First-principles data

We ran the Bethe-Salpeter equation (on r2SCAN's bands, from G0W0's gap) on (NO2)SbF6 (nitronium hexafluoroantimonate) (space group Cmmm) (gap: G0W0) and found that its calculated first bright exciton energy (based on the G0W0 gap) is 7.58 eV.
When Ga2TeS2 (space group I4_1md) (gap: G0W0) is calculated with the Bethe-Salpeter equation (on r2SCAN's bands, from G0W0's gap), the calculated first bright exciton energy (based on the G0W0 gap) is 3.55 eV.
We ran the Bethe-Salpeter equation (on r2SCAN's bands, from G0W0's gap) on cotunnite (PbCl2) (space group Pnma) (gap: G0W0) and found that its calculated first bright exciton energy (based on the G0W0 gap) is 5.33 eV.